Computed values

## an O vacancy near the interface of orthorhombic Hf0.5Zr0.5O2(100) on amorphous Al2O3, 3.3 Å into the orthorhombic Hf0.5Zr0.5O2 from interface 1, at a site bonded to 1 Hf + 2 Zr
HSE06 results
remark: one site in one model; this method missed its lab check
frozen-geometry +2 → +1 transition level above the valence-band top of orthorhombic Hf0.5Zr0.5O2: 4.93 eV
Franck-Condon shift in the final state of the +2 → +1 charge transition: 1.10 eV
frozen-geometry +1 → +2 transition level above the valence-band top of orthorhombic Hf0.5Zr0.5O2: 2.65 eV
Franck-Condon shift in the final state of the +1 → +2 charge transition: 1.18 eV
configuration-coordinate difference ΔQ between the +2 and +1 charge states: 4.0 amu^½ Å

## oxygen interstitial near the interface between orthorhombic Hf0.5Zr0.5O2(100) and amorphous SiO2, 0.8 Å into the amorphous SiO2 from interface 2, bonded to 1 O + 1 Si at charge +2, bonded to 1 Hf + 2 Si at charge -2
HSE06 results
remark: one site in one model; this method missed its lab check; includes rebonding
frozen-geometry +1 → 0 transition level above the valence-band top of orthorhombic Hf0.5Zr0.5O2: 3.96 eV
Franck-Condon shift in the final state of the +1 → 0 charge transition: 2.48 eV
configuration-coordinate difference ΔQ between the +1 and 0 charge states: 5.2 amu^½ Å